DFT results

S on N's site next to Sc on Al's site in wurtzite AlN (P63mc) (charge 0, spin 1/2, about Cs symmetry) was studied in DD-PBE0 on HSE06 geometries, where its total aluminum spin population equals 0.23 electrons, its total nitrogen spin population equals 0.16 electrons, its total sulfur spin population equals 0.08 electrons and its total scandium spin population equals 0.53 electrons. Ga on Al's site next to Zn on Al's site in α-Al2O3 (R-3c) (charge 0, spin 1/2, about C1 symmetry) was studied in HSE (remark: HSE06, which gave the structure, may spread the hole too far), where its total aluminum spin population equals -0.02 electrons, its total gallium spin population equals 0.00 electrons, its total oxygen spin population equals 0.96 electrons and its total zinc spin population equals 0.06 electrons.